Q: What does r²SCAN give for AuCu2Al (F-43m)?
A: The formation energy per atom is -0.22 eV per atom.

Task: estimate the SevenNet-0+D3(BJ) (machine-learned potential) result for ZrSb2O6F2 (P-3m1).
Answer: formation energy per atom -1.94 eV per atom

Q: What does PBEsol give for Ag3Hg2In3Se8 (P-4)?
A: The formation energy per atom is -0.33 eV per atom.

Q: What does HSE06 give for SrCaFeSnO6 (F-43m) (remark: doubtful: it includes the strain energy of another functional's geometry)?
A: The formation energy per atom is -2.07 eV per atom.

Q: What does PET-OMat-S (machine-learned potential) give for Fe2Si8As3P5 (P1) (P1 ordered phase, 53% dissimilar pairs)?
A: The formation energy per atom is -0.21 eV per atom.

Q: What does r²SCAN give for KAu2PO4 (I-42m)?
A: The formation energy per atom is -1.30 eV per atom.

Task: estimate the r²SCAN result for Ba2SnSe2S2 (P21/m).
Answer: formation energy per atom -1.63 eV per atom

Q: What does r²SCAN give for MgCd2Zn3S6 (P3m1) (P3m1 ordered phase, 21% dissimilar pairs)?
A: The formation energy per atom is -1.00 eV per atom.

Task: estimate the MS-B86bl result for Pd2NiGa (P4/mmm).
Answer: formation energy per atom -0.43 eV per atom

Task: estimate the LDA result for YSi2 (yttrium disilicide) (C2/m).
Answer: formation energy per atom -0.64 eV per atom

Q: What does PBEsol give for Cu3Ag3Sn2In2 (Pm)?
A: The formation energy per atom is 0.04 eV per atom.

Q: What does TPSS give for RbCuMnTe2 (I-4m2) (remark: doubtful: it includes the strain energy of another functional's geometry)?
A: The formation energy per atom is -0.45 eV per atom.